Simulation summary

Compound  Symmetry  Case  Functional  Remark  Result
zirconium(III) nitride (ZrN)  Fm-3m, No. 225  He bound to the Zr vacancy, He in 6-fold N coordination  PBEsol on rescaled r2SCAN geometries  not checked against measurements  binding energy of interstitial He to the vacancy (positive if they attract, without zero-point energy) 3.34 eV; binding energy of interstitial He to the vacancy (positive if they attract, with zero-point energy from r2SCAN) 3.39 eV
tungsten silicide (WSi<sub>2</sub>)  I4/mmm, No. 139  He bound to the W vacancy, He adjacent to 10 Si and 4 W  r²SCAN  not checked against measurements  binding energy of interstitial He to the vacancy (positive if they attract, without zero-point energy) 4.48 eV; binding energy of interstitial He to the vacancy (positive if they attract, with zero-point energy) 4.52 eV
tantalum heminitride (Ta<sub>2</sub>N)  P-31m, No. 162  He bound to the Ta vacancy, He in 3-fold N coordination  PBEsol on rescaled r2SCAN geometries  not checked against measurements  binding energy of interstitial He to the vacancy (positive if they attract, without zero-point energy) 3.63 eV; binding energy of interstitial He to the vacancy (positive if they attract, with zero-point energy from r2SCAN) 3.64 eV